Calculated properties

According to r2SCAN meta-GGA, MnFeSi2 in P4/mmm has a mean Bader basin volume (Mn) of 10.3 Å³, a mean Bader basin volume (Fe) of 10.9 Å³ and a mean Bader basin volume (Si) of 10.2 Å³.
According to r2SCAN meta-GGA, tetragonal BaMgRuGa2 in P4/mmm, tetragonal has a mean Bader basin volume (Ba) of 28.7 Å³, a mean Bader basin volume (Mg) of 9.7 Å³, a mean Bader basin volume (Ru) of 33.0 Å³ and a mean Bader basin volume (Ga) of 23.8 Å³.
According to r2SCAN+rVV10, rhombohedral (O2)PtF6 in R-3, rhombohedral has a mean Bader basin volume (Pt) of 10.8 Å³, a mean Bader basin volume (O) of 11.9 Å³ and a mean Bader basin volume (F) of 14.2 Å³.
At the r2SCAN meta-GGA level, hexagonal ZrV6Sn6 in P6/mmm, hexagonal shows a mean Bader basin volume (Zr) of 16.5 Å³, a mean Bader basin volume (V) of 12.8 Å³ and a mean Bader basin volume (Sn) of 24.1 Å³.
According to r2SCAN meta-GGA, monoclinic CaOBr2 in Cm, monoclinic has a mean Bader basin volume (Ca) of 12.9 Å³, a mean Bader basin volume (O) of 15.3 Å³ and a mean Bader basin volume (Br) of 34.2 Å³.
At the r2SCAN meta-GGA level, tetragonal MnNi14As in P4/mmm, tetragonal shows a mean Bader basin volume (Mn) of 10.0 Å³, a mean Bader basin volume (Ni) of 10.7 Å³ and a mean Bader basin volume (As) of 13.9 Å³.
At the r2SCAN meta-GGA level, orthorhombic BaCuIn2 in Cmcm, orthorhombic shows a mean Bader basin volume (Ba) of 29.8 Å³, a mean Bader basin volume (Cu) of 19.2 Å³ and a mean Bader basin volume (In) of 29.9 Å³.
According to r2SCAN meta-GGA, RbHg2 in Imma has a mean Bader basin volume (Rb) of 29.8 Å³ and a mean Bader basin volume (Hg) of 37.2 Å³.
At the r2SCAN+U level, CrTi(PO4)2 in P1 shows a mean Bader basin volume (Cr) of 10.5 Å³, a mean Bader basin volume (Ti) of 7.2 Å³, a mean Bader basin volume (P) of 2.8 Å³ and a mean Bader basin volume (O) of 15.3 Å³.
According to r2SCAN meta-GGA, tetragonal La2MgAg3In4 in P-4m2, tetragonal has a mean Bader basin volume (La) of 25.7 Å³, a mean Bader basin volume (Mg) of 8.0 Å³, a mean Bader basin volume (Ag) of 25.6 Å³ and a mean Bader basin volume (In) of 28.1 Å³.
At the r2SCAN+U level, rhombohedral ZnMn4F10 in R-3m, rhombohedral shows a mean Bader basin volume (Zn) of 8.8 Å³, a mean Bader basin volume (Mn) of 9.8 Å³ and a mean Bader basin volume (F) of 12.2 Å³.
According to r2SCAN meta-GGA, hexagonal YRhSb in P-62m, hexagonal has a mean Bader basin volume (Y) of 15.1 Å³, a mean Bader basin volume (Rh) of 22.9 Å³ and a mean Bader basin volume (Sb) of 25.1 Å³.
According to r2SCAN+U, MnV5O12 in C2 has a mean Bader basin volume (Mn) of 9.7 Å³, a mean Bader basin volume (V) of 7.8 Å³ and a mean Bader basin volume (O) of 16.1 Å³.
According to r2SCAN meta-GGA, orthorhombic Ca5LaGa6 in Cmmm, orthorhombic has a mean Bader basin volume (Ca) of 14.8 Å³, a mean Bader basin volume (La) of 25.1 Å³ and a mean Bader basin volume (Ga) of 33.1 Å³.
According to r2SCAN+rVV10, monoclinic K2NdPmTe4 in P2/m, monoclinic has a mean Bader basin volume (K) of 22.3 Å³, a mean Bader basin volume (Nd) of 21.5 Å³, a mean Bader basin volume (Pm) of 20.9 Å³ and a mean Bader basin volume (Te) of 51.6 Å³.
According to r2SCAN meta-GGA, Na3WN3 in Cc has a mean Bader basin volume (Na) of 9.3 Å³, a mean Bader basin volume (W) of 13.2 Å³ and a mean Bader basin volume (N) of 21.7 Å³.
At the r2SCAN meta-GGA level, monoclinic VCo2Ni8 in C2/m, monoclinic shows a mean Bader basin volume (V) of 9.0 Å³, a mean Bader basin volume (Co) of 10.4 Å³ and a mean Bader basin volume (Ni) of 11.0 Å³.
At the r2SCAN+rVV10 level, orthorhombic FrGaP in Immm, orthorhombic shows a mean Bader basin volume (Fr) of 41.5 Å³, a mean Bader basin volume (Ga) of 22.5 Å³ and a mean Bader basin volume (P) of 36.2 Å³.
At the r2SCAN meta-GGA level, hexagonal Hf6GeBi2 in P-62m, hexagonal shows a mean Bader basin volume (Hf) of 18.4 Å³, a mean Bader basin volume (Ge) of 22.8 Å³ and a mean Bader basin volume (Bi) of 31.4 Å³.
At the r2SCAN meta-GGA level, hexagonal Ni7B3 in P63mc, hexagonal shows a mean Bader basin volume (Ni) of 9.8 Å³ and a mean Bader basin volume (B) of 6.9 Å³.
According to r2SCAN meta-GGA, hexagonal Sc8NiIn3 in P63mc, hexagonal has a mean Bader basin volume (Sc) of 14.0 Å³, a mean Bader basin volume (Ni) of 33.6 Å³ and a mean Bader basin volume (In) of 39.8 Å³.
According to r2SCAN meta-GGA, tetragonal Mg2NiAu in P4/mmm, tetragonal has a mean Bader basin volume (Mg) of 5.5 Å³, a mean Bader basin volume (Ni) of 21.9 Å³ and a mean Bader basin volume (Au) of 29.6 Å³.
According to r2SCAN meta-GGA, rhombohedral Cu2Cr3AsS8 in R-3m, rhombohedral has a mean Bader basin volume (Cu) of 13.6 Å³, a mean Bader basin volume (Cr) of 9.5 Å³, a mean Bader basin volume (As) of 13.3 Å³ and a mean Bader basin volume (S) of 21.8 Å³.
According to r2SCAN meta-GGA, monoclinic Ti2Ni2Cu3 in C2/m, monoclinic has a mean Bader basin volume (Ti) of 9.6 Å³, a mean Bader basin volume (Ni) of 13.9 Å³ and a mean Bader basin volume (Cu) of 13.2 Å³.